## tetragonal FeRh4PtGa2 (P4/mmm)
GGA-PBEsol results
volume: 13.6 Å³/atom

## orthorhombic tungsten semicarbide, substitutional silicon impurity at the carbon site, 1 in 8
SevenNet-0 (machine-learned potential) results
substitution energy: 1.61 eV

## monoclinic PtPdSi (Pm), substitutional germanium impurity at the silicon site (site 3 of 3), 1 in 12
HSE06 results
substitution energy: 0.80 eV

## monoclinic zinc molybdenum oxide, substitutional silver impurity at the zinc site, 1 in 4
LDA results
remark: doubtful: it includes the strain energy of another functional's geometry
substitution energy: 3.61 eV